Simulation summary

Calculations on BaAgBi [P4/nmm] with r2SCAN yield an a-axis length of 5.067 Å and a lattice parameter c of 7.762 Å. With SevenNet-l3i5 (machine-learned potential), we obtain for the NiTi(100) surface [Pnma] (d_slab = 10.2 Å) a surface energy of 1.37 J/m^2. With LDA, we obtain for a scandium atom occupying a cobalt lattice site (Sc_Co) in cubic Laves phase TiCo₂ (substituted fraction x = 1/16) a DOS within ~0.4 eV of EF of 1.436 states/eV per atom. With PBEsol, we obtain for the (001) surface of Sr8N4O [F-43m] (5.4 Å film) (remark: doubtful) a workfunction of 2.48 eV. Calculations on a tellurium atom occupying a bromine lattice site (Te_Br) (next to 2 K, 3 Rb and 1 Tl) in Rb₂KTlBr₄ [P2/m] (substituted fraction x = 1/16) with HSE06 yield a calculated widest DOS gap near the Fermi level EF of 2.511 eV, a calculated electronic gap between occupied and empty levels of 1.218 eV, a net μ_spin per cell of 1 μB and a maximum local spin moment of 0.487 μB. Calculations on a neutral H interstitial in Li2WF6 [P-31m] (27-atom cell) with r2SCAN yield a largest host-atom relaxation distance of 0.310 Å. Calculations on the ordered CaIrGa₀.₅Al₀.₅(001) surface [C2/c] (d_slab = 4.2 Å) with BLYP (remark: doubtful) yield a workfunction of 2.18 eV. With PBEsol, we obtain for the Fr₂AgAuCl₆(100) surface [I4/mmm] (d_slab = 7.2 Å) a calculated E_gap of 1.37 eV. Calculations on neutral antisite gold on the magnesium sublattice (Au_Mg) (7-fold site) in Mg₄NiAu₂ [R3̄m] (simulation box of 28 atoms) with r2SCAN yield a DOS within ~0.4 eV of EF of 0.343 states/eV per atom. With r2SCAN, we obtain for a neutral silicon vacancy (Vac_Si) in Ti₃VSi₂Ge₂ [Pmmm] (simulation box of 32 atoms) an average nearest-neighbor outward relaxation at the defect site of -0.037 Å and a largest host-atom relaxation distance of 0.175 Å. Calculations on a neutral tellurium vacancy (V_Te) in La₅Ge₂Te [Fmmm] (simulation box of 32 atoms) with PBEsol yield an average nearest-neighbor outward relaxation at the defect site of -0.029 Å and a largest host-atom relaxation distance of 0.814 Å. With HISS, we obtain for the Ru₂CoAl₂(001) surface [I4/mmm] (d_slab = 7.0 Å) a net spin moment of 0.55 Bohr magnetons per atom. With PET-OMat-S (machine-learned potential), we obtain for the Ti₃MnPd₄(110) surface [P4/mmm] (d_slab = 8.7 Å) a surface energy of 1.67 J/m^2. With LDA+U, we obtain for a bromine atom occupying a chlorine lattice site (Br_Cl) (2-fold site) in KMnCl₃ [I4/mcm] (substituted fraction x = 1/24) a net μ_spin per cell of 0.000 μB and a maximum local spin moment of 4.565 μB. Calculations on ScInSe₂ [R3̄m] with r2SCAN yield a calculated direct gap Eg,dir of 0.959 eV. With PBEsol, we obtain for CsKSe [P4/nmm] an elastic stiffness c44 of 6.05 GPa, a polycrystalline Poisson's ratio ν (Hill average) of 0.309, an isotropic aggregate VP of 2.654 km/s, a shear sound speed (polycrystalline) of 1.395 km/s and a Debye temperature derived from elastic moduli of 137.8 K. With r²SCAN+SOC, we obtain for the (100) surface of BaAl2S4 [P4/nbm] (11.5 Å film) (remark: doubtful: it includes the strain energy of another functional's geometry) a surface energy of 0.28 J/m^2. Calculations on the AuAg₂(100) surface [Immm] (d_slab = 8.5 Å) with MS0 (remark: doubtful) yield a DOS within ~0.2 eV of EF of 0.293 states/eV per atom. Calculations on Hf₃Se₂ [I4/mmm] with optB86b-vdW yield a DOS within ~0.2 eV of EF of 0.324 states/eV per atom. With PET-OMAD-S (machine-learned potential), we obtain for Ta5WAs6 [Amm2] a V/N of 16.5 Å³/atom. Calculations on a gold atom occupying a cadmium lattice site (Au_Cd) (site 1 of 3) in ordered Cd₀.₆Zn₀.₄S₀.₈Te₀.₂ [C2] (substituted fraction x = 1/9) with r²SCAN+D3(BJ) yield a calculated electronic gap between occupied and empty levels of 0.000 eV. With BEEF-vdW, we obtain for the Ti₄Mo(010) surface [P2₁/m] (d_slab = 8.7 Å) a calculated E_gap of 0.00 eV. With PBEsol, we obtain for a (001) film of NbV2Ga2 (about 10 Å thick ({110} on the underlying tetragonal axes), with W for the outermost V) a workfunction of 4.57 eV. Calculations on the RbLiCdS₂(010) surface [C2/m] (d_slab = 4.2 Å) with HISS yield an E_vac − E_CBM of 1.99 eV.